Calculated properties

Task: estimate the SevenNet-l3i5 (machine-learned potential) result for a two-dimensional structure of AuBr (+1% in-plane biaxial strain) (remark: doubtful: it relaxed to a cell whose proportions differ from the given one's by over 8%; without LO-TO splitting).
Answer: highest zone-center phonon frequency 216 cm⁻¹

Q: What does MACE-MPA-0 (machine-learned potential) give for Ba2HfTe4 [I4/mmm] (remark: without LO-TO splitting)?
A: The highest zone-center phonon frequency is 173 cm⁻¹.

Task: estimate the PBE+D3(BJ) result for Al2PAs [P3m1] (remark: without LO-TO splitting).
Answer: highest zone-center phonon frequency 422 cm⁻¹

Task: estimate the PET-MAD-S 1.6 (machine-learned potential) result for O5SbW [Pnma] (remark: without LO-TO splitting).
Answer: highest zone-center phonon frequency 913 cm⁻¹

Task: estimate the r²SCAN result for Zn2SeTe [R3m] (+2% uniaxial strain along [0001]) (remark: without LO-TO splitting).
Answer: highest zone-center phonon frequency 201 cm⁻¹

Task: estimate the PBE+D3 result for zinc-blende AlP [F-43m] (remark: without LO-TO splitting).
Answer: highest zone-center phonon frequency 434 cm⁻¹
In the lab, AlP (F-43m) shows a zone-centre TO phonon of 439 cm⁻¹ (sphalerite, 298 K).

Q: What does LDA give for half-Heusler BiCoZr (+1.5% strain along [110], no Poisson relaxation) (remark: without LO-TO splitting)?
A: The highest zone-center phonon frequency is 227 cm⁻¹.

Task: estimate the SevenNet-0 (machine-learned potential) result for AuO6ScTi2 [Pmm2] (remark: without LO-TO splitting).
Answer: highest zone-center phonon frequency 706 cm⁻¹